Simulation summary

DFT-r2SCAN gives CaAgIn3 in P21/m, monoclinic an Ag 4d orbital occupancy per atom of 9.7, a barycentre of the filled part of the Ag 4d band referenced to the Fermi energy of -5.50 eV, an In 5s orbital occupancy per atom of 1.3, a barycentre of the filled part of the In 5s band referenced to the Fermi energy of -5.48 eV, an In 5p orbital occupancy per atom of 2.3 and a barycentre of the filled part of the In 5p band referenced to the Fermi energy of -2.89 eV.
DFT-r2SCAN gives Y5CN4 in R-3m, rhombohedral an Y 4d orbital occupancy per atom of 1.5, a barycentre of the filled part of the Y 4d band referenced to the Fermi energy of -2.00 eV, a C 2p orbital occupancy per atom of 3.2, a barycentre of the filled part of the C 2p band referenced to the Fermi energy of -0.99 eV, a N 2p orbital occupancy per atom of 4.2 and a barycentre of the filled part of the N 2p band referenced to the Fermi energy of -1.94 eV.
r2SCAN+U gives Tm2Cu(SO4)2(TeO3)2 in P-1, triclinic a Te 5p orbital occupancy per atom of 1.9, a centre of gravity of the occupied Te 5p states with respect to the top of the valence band of -3.99 eV, a S 3p orbital occupancy per atom of 1.2, a centre of gravity of the occupied S 3p states with respect to the top of the valence band of -6.60 eV, an O 2p orbital occupancy per atom of 4.9 and a centre of gravity of the occupied O 2p states with respect to the top of the valence band of -2.94 eV.
DFT-r2SCAN gives Tl2USi4O12 in C2/c, monoclinic a Tl 6s orbital occupancy per atom of 1.9, a centre of gravity of the occupied Tl 6s states with respect to the top of the valence band of -2.39 eV, a Tl 6p orbital occupancy per atom of 0.4, a centre of gravity of the occupied Tl 6p states with respect to the top of the valence band of -2.63 eV, a U 6d orbital occupancy per atom of 1.7 and a centre of gravity of the occupied U 6d states with respect to the top of the valence band of -3.36 eV.
r2SCAN+rVV10 gives Rb2BaSnTe4 in I-42m, tetragonal a Sn 5p orbital occupancy per atom of 2.3, a Te 5s orbital occupancy per atom of 1.8, a centre of gravity of the occupied Te 5s states with respect to the top of the valence band of -9.91 eV, a Te 5p orbital occupancy per atom of 4.9 and a centre of gravity of the occupied Te 5p states with respect to the top of the valence band of -1.19 eV.
r2SCAN+rVV10 predicts that K2DyBiTe4 in P2/m, monoclinic has a Te 5s orbital occupancy per atom of 1.8, a centre of gravity of the occupied Te 5s states with respect to the top of the valence band of -9.88 eV, a Te 5p orbital occupancy per atom of 4.8 and a centre of gravity of the occupied Te 5p states with respect to the top of the valence band of -1.39 eV.
DFT-r2SCAN predicts that Ba2MgPd3Sn4 in P-4m2 has a Ba 5p orbital occupancy per atom of 6.0, a barycentre of the filled part of the Ba 5p band referenced to the Fermi energy of -13.39 eV, a Pd 4d orbital occupancy per atom of 9.4, a barycentre of the filled part of the Pd 4d band referenced to the Fermi energy of -2.98 eV, a Sn 5s orbital occupancy per atom of 1.6 and a barycentre of the filled part of the Sn 5s band referenced to the Fermi energy of -7.20 eV.
r2SCAN+rVV10 gives Sm3Au3Bi4 in I-43d a Sm 5d orbital occupancy per atom of 2.2, a centre of gravity of the occupied Sm 5d states with respect to the top of the valence band of -2.35 eV, an Au 5d orbital occupancy per atom of 9.6, a centre of gravity of the occupied Au 5d states with respect to the top of the valence band of -4.99 eV, a Bi 6s orbital occupancy per atom of 1.7 and a centre of gravity of the occupied Bi 6s states with respect to the top of the valence band of -10.87 eV.
DFT-r2SCAN predicts that WRu3 in P-6m2 has a W 5d orbital occupancy per atom of 4.9, a barycentre of the filled part of the W 5d band referenced to the Fermi energy of -2.86 eV, a Ru 4d orbital occupancy per atom of 7.2 and a barycentre of the filled part of the Ru 4d band referenced to the Fermi energy of -3.04 eV.
DFT-r2SCAN gives ZrZn2Sn in P4/mmm, tetragonal a Sn 5p orbital occupancy per atom of 3.3 and a barycentre of the filled part of the Sn 5p band referenced to the Fermi energy of -3.87 eV.
DFT-r2SCAN predicts that Rh3PdGe2 in Pmc21, orthorhombic has a Rh 4d orbital occupancy per atom of 8.4, a barycentre of the filled part of the Rh 4d band referenced to the Fermi energy of -2.60 eV, a Pd 4d orbital occupancy per atom of 9.3, a barycentre of the filled part of the Pd 4d band referenced to the Fermi energy of -3.24 eV, a Ge 4s orbital occupancy per atom of 1.3 and a barycentre of the filled part of the Ge 4s band referenced to the Fermi energy of -9.71 eV.
r2SCAN+rVV10 predicts that C11H14N2O5 in P21, monoclinic has a N 2p orbital occupancy per atom of 3.6 and a centre of gravity of the occupied N 2p states with respect to the top of the valence band of -5.87 eV.
r2SCAN+rVV10 predicts that Cs2TiCu2Po4 in C222, orthorhombic has a Cs 5p orbital occupancy per atom of 6.0, a centre of gravity of the occupied Cs 5p states with respect to the top of the valence band of -9.25 eV, a Ti 3d orbital occupancy per atom of 2.8, a centre of gravity of the occupied Ti 3d states with respect to the top of the valence band of -1.68 eV, a Cu 3d orbital occupancy per atom of 9.8 and a centre of gravity of the occupied Cu 3d states with respect to the top of the valence band of -2.21 eV.
r2SCAN+U+rVV10 predicts that Mg3VCl8 in R-3m, rhombohedral has a V 3d orbital occupancy per atom of 3.6, a centre of gravity of the occupied V 3d states with respect to the top of the valence band of -0.83 eV, a Cl 3p orbital occupancy per atom of 5.7 and a centre of gravity of the occupied Cl 3p states with respect to the top of the valence band of -3.70 eV.
r2SCAN+U gives LuCo(CO3)2 in R-3, rhombohedral a Lu 5d orbital occupancy per atom of 1.1, a centre of gravity of the occupied Lu 5d states with respect to the top of the valence band of -7.50 eV, a Lu 4f orbital occupancy per atom of 14, a centre of gravity of the occupied Lu 4f states with respect to the top of the valence band of -5.75 eV, a Co 3d orbital occupancy per atom of 7.9 and a centre of gravity of the occupied Co 3d states with respect to the top of the valence band of -0.79 eV.
DFT-r2SCAN predicts that ZrFeIr4Zn2 in P4/mmm, tetragonal has a Zr 4d orbital occupancy per atom of 3.2, a barycentre of the filled part of the Zr 4d band referenced to the Fermi energy of -3.33 eV, a Fe 3d orbital occupancy per atom of 6.4, a barycentre of the filled part of the Fe 3d band referenced to the Fermi energy of -3.81 eV, an Ir 5d orbital occupancy per atom of 8.2 and a barycentre of the filled part of the Ir 5d band referenced to the Fermi energy of -2.85 eV.
r2SCAN+rVV10 predicts that BaN in C2/m has a Ba 5p orbital occupancy per atom of 5.9, a barycentre of the filled part of the Ba 5p band referenced to the Fermi energy of -13.81 eV, a N 2p orbital occupancy per atom of 3.8 and a barycentre of the filled part of the N 2p band referenced to the Fermi energy of -4.52 eV.
DFT-r2SCAN predicts that Y3BiO7 in Cmcm, orthorhombic has an Y 4d orbital occupancy per atom of 1.1, a centre of gravity of the occupied Y 4d states with respect to the top of the valence band of -2.43 eV, a Bi 6s orbital occupancy per atom of 0.9, a centre of gravity of the occupied Bi 6s states with respect to the top of the valence band of -9.05 eV, a Bi 6p orbital occupancy per atom of 1.1 and a centre of gravity of the occupied Bi 6p states with respect to the top of the valence band of -4.48 eV.
DFT-r2SCAN gives Li2Pt3B in P4332, cubic a Pt 5d orbital occupancy per atom of 9.0, a barycentre of the filled part of the Pt 5d band referenced to the Fermi energy of -3.17 eV, a B 2p orbital occupancy per atom of 2.6 and a barycentre of the filled part of the B 2p band referenced to the Fermi energy of -4.62 eV.
DFT-r2SCAN gives SrCaCuGeSi2 in Fmmm, orthorhombic a Cu 3d orbital occupancy per atom of 9.8, a barycentre of the filled part of the Cu 3d band referenced to the Fermi energy of -3.45 eV, a Ge 4s orbital occupancy per atom of 1.5, a barycentre of the filled part of the Ge 4s band referenced to the Fermi energy of -8.94 eV, a Ge 4p orbital occupancy per atom of 3.5 and a barycentre of the filled part of the Ge 4p band referenced to the Fermi energy of -2.83 eV.
DFT-r2SCAN gives Y4PtGa3 in Pmm2, orthorhombic an Y 4d orbital occupancy per atom of 1.9, a barycentre of the filled part of the Y 4d band referenced to the Fermi energy of -1.81 eV, a Pt 5d orbital occupancy per atom of 8.9, a barycentre of the filled part of the Pt 5d band referenced to the Fermi energy of -3.43 eV, a Ga 4s orbital occupancy per atom of 1.1 and a barycentre of the filled part of the Ga 4s band referenced to the Fermi energy of -6.27 eV.
r2SCAN+rVV10 gives C10H20Cl2CuN4O10 in P-1 a N 2p orbital occupancy per atom of 3.5, a centre of gravity of the occupied N 2p states with respect to the top of the valence band of -5.29 eV, a H 1s orbital occupancy per atom of 0.5, a centre of gravity of the occupied H 1s states with respect to the top of the valence band of -6.16 eV, a Cu 3d orbital occupancy per atom of 9.3 and a centre of gravity of the occupied Cu 3d states with respect to the top of the valence band of -2.04 eV.
r2SCAN+rVV10 predicts that NaLiPbSe2 in C2/m, monoclinic has a Pb 6s orbital occupancy per atom of 1.9, a centre of gravity of the occupied Pb 6s states with respect to the top of the valence band of -7.12 eV, a Pb 6p orbital occupancy per atom of 1.7, a Se 4p orbital occupancy per atom of 5.0 and a centre of gravity of the occupied Se 4p states with respect to the top of the valence band of -1.65 eV.
r2SCAN+rVV10 gives Rb2TlLaCl6 in P21/c, monoclinic a La 4f orbital occupancy per atom of 0.2, a centre of gravity of the occupied La 4f states with respect to the top of the valence band of -1.30 eV, a Cl 3p orbital occupancy per atom of 5.6 and a centre of gravity of the occupied Cl 3p states with respect to the top of the valence band of -1.56 eV.